## gamma-magnesium hydride (Pbcn, orthorhombic), -2% biaxial strain in the (001) plane
PBEsol results
calculated band gap: 3.19 eV